First-principles data

| Formula | System | Functional | Remark | Adsorption energy E_ads (negative = exothermic) [eV] |
|---|---|---|---|---|
| F₂ adsorbed on hydroxylated bixbyite In₂O₃(111) with 3.4 × 10¹⁴ bridging OH per cm² | molecularly adsorbed at 0.56 per nm² | RPBE-D3//r²SCAN+rVV10 | not checked against measurements; partly dissociated, with a bond stretched by over 18%; at best metastable, as a reacted form is lower in r2SCAN+rVV10 | -0.56 |